[DFT-r2SCAN] Ga8O14Si (Pmc2_1): computed Kane energy at the minimum direct band gap = 0.13 eV